First-principles data

Q: What does r²SCAN ΔSCF on HSE06 geometries give for a Si atom (bonded to 1 S at 2.12 Å and 3 Si at 2.33 to 2.40 Å; bonded to the added S; 0.8 Å into the Si from the interface) at a Si dangling bond (backed by three Si, a model of the Pb1 centre) with added SH (charge 0; 0.4 Å into the amorphous SiO2 from the interface) in a stack of SiO<sub>2</sub>/Si(001) stack (remark: atoms' shifts narrowly missed their lab check; one small model of the interface; the frozen core made Si's shifts 12% too large in test molecules)?
A: The Si 2p chemical shift relative to the same atom in the absence of the defect is 0.25 eV.